Q: What does DFT-LDA give for rhombohedral lanthanum ferrite (R-3c) (ε_[11-20] = +2%, uniaxial) (remark: doubtful: the cells may differ in a second way, such as a distortion that only some of them made, so their differences needn't come from the stated change)?
A: The D(E) averaged from about 0.2 eV below to about 0.2 eV above E_F is 0.474 states/eV per atom and the spin polarisation in the vicinity of the Fermi level is -48.41 %.

Task: estimate the GGA-PBEsol result for intermetallic Ti5Sn (Cmmm) (remark: doubtful: the average over energy may be far from the value at the Fermi level itself, and can even change the other way).
Answer: D(E) averaged from about 0.2 eV below to about 0.2 eV above E_F 1.222 states/eV per atom

Q: What does HSE give for HfTi3WC5 (R3m)?
A: The D(E) averaged from about 0.2 eV below to about 0.2 eV above E_F is 0.151 states/eV per atom.

Task: estimate the r²SCAN result for intermetallic Co2PtMn (Pmmm) (remark: not the ground state; doubtful: it relaxed to a cell whose proportions differ from the given one's by over 8%).
Answer: D(E) averaged from about 0.2 eV below to about 0.2 eV above E_F 0.812 states/eV per atom, average Fermi velocity 2.967 10⁵ m/s, spin polarisation in the vicinity of the Fermi level -61.71 %, maximum local spin moment 3.801 μB and m_L (most magnetic element) 0.017 μB

Q: What does HISS give for intermetallic MgYCu2 (Fm-3m)?
A: The D(E) averaged from about 0.2 eV below to about 0.2 eV above E_F is 0.682 states/eV per atom and the average Fermi velocity is 5.623 10⁵ m/s.

Task: estimate the r²SCAN result for intermetallic Pd5Au2Cu (I4/mmm) (under uniaxial strain of +2.25% in the [100] direction, other dimensions fixed).
Answer: D(E) averaged from about 0.2 eV below to about 0.2 eV above E_F 0.906 states/eV per atom, strain-induced change in total energy 5.529 meV per atom and σ_uniaxial (tensile > 0) 5.071 GPa

Q: What does GGA-PBEsol give for intermetallic CoIrNiAl (Pmmm)?
A: The D(E) averaged from about 0.2 eV below to about 0.2 eV above E_F is 1.244 states/eV per atom, the average Fermi velocity is 2.487 10⁵ m/s, the spin polarisation in the vicinity of the Fermi level is -25.94 %, the Hill-averaged shear modulus G_H is 88.71 GPa, the Young's modulus (Voigt–Reuss–Hill average) is 234.1 GPa and the maximum local spin moment is 1.080 μB.

Q: What does WC give for Hg2Ca3AsP3 (Cm)?
A: The D(E) averaged from about 0.2 eV below to about 0.2 eV above E_F is 0.093 states/eV per atom.

Q: What does r²SCAN give for CuPdAsO (P4/nmm)?
A: The D(E) averaged from about 0.2 eV below to about 0.2 eV above E_F is 0.531 states/eV per atom.

Q: What does vdW-DF-C09 give for intermetallic WNi7 (I4/mmm)?
A: The D(E) averaged from about 0.2 eV below to about 0.2 eV above E_F is 1.017 states/eV per atom.

Task: estimate the r²SCAN result for Pt5Pd (P4/mmm).
Answer: D(E) averaged from about 0.2 eV below to about 0.2 eV above E_F 1.773 states/eV per atom

Task: estimate the r²SCAN result for intermetallic TiCo2Al5 (P2/m).
Answer: D(E) averaged from about 0.2 eV below to about 0.2 eV above E_F 0.532 states/eV per atom